D022-TiGa₃ by PET-OMAD-S (machine-learned potential) -> G_Hill 67.97 GPa, polycrystalline Young's modulus (Hill) 167.7 GPa, elastic modulus C11 186.7 GPa, elastic modulus C12 95.04 GPa, elastic modulus C13 46.35 GPa, elastic modulus C33 197.0 GPa
Nowotny–Juza LiZnAs by PET-OMAD-S (machine-learned potential) -> G_Hill 41.48 GPa, polycrystalline Young's modulus (Hill) 100.3 GPa, elastic modulus C11 103.3 GPa, elastic modulus C12 34.75 GPa, elastic modulus C44 47.11 GPa, Poisson's ratio (Hill) 0.210
tetragonal BeZnS₂ in P4̄m2, no. 115 by PET-OMat-S (machine-learned potential) -> G_Hill 45.45 GPa, polycrystalline Young's modulus (Hill) 114.6 GPa, elastic modulus C11 146.7 GPa, elastic modulus C12 30.15 GPa, elastic modulus C13 60.00 GPa, elastic modulus C33 125.1 GPa
tetragonal K₄Li₄TeS₃ in I4mm, no. 107 by PBEsol -> G_Hill 16.15 GPa, polycrystalline Young's modulus (Hill) 40.15 GPa, frequency of the highest optical mode at Γ in the computed cell 416.9 1/cm, mixing enthalpy with respect to P4/nmm KLiTe and P4/nmm KLiS 27.62 meV per atom, Poisson's ratio (Hill) 0.243, speed of sound (longitudinal, polycrystalline) 4.420 km s⁻¹